Simulation summary

| Formula | Symmetry | Method | Energy of mixing from CdSe and CdS in the P42/mnm structure [meV/atom] |
|---|---|---|---|
| Cd4Se3S | Amm2, #38 | DFT (r2SCAN) | 4.316 |